DFT results

Task: estimate the DFT (r2SCAN) result for AuCuFe2O4 (space group P-6m2) (+2.4% biaxial strain in the (0001) plane, other dimensions held).
Answer: mean nearest-neighbour (NN) spacing 1.980 Å, d_min(Au–first shell) 2.071 Å and distance from gold to the furthest atom in its first coordination sphere 2.071 Å

Task: estimate the DFT (r2SCAN) result for Cd₄HgS₅ (space group R3̄m) (using the Pb₄HgS₅ cell parameters).
Answer: mean nearest-neighbour (NN) spacing 2.931 Å and average nearest-neighbor distance at the 6-coordinate Cd site 2.930 Å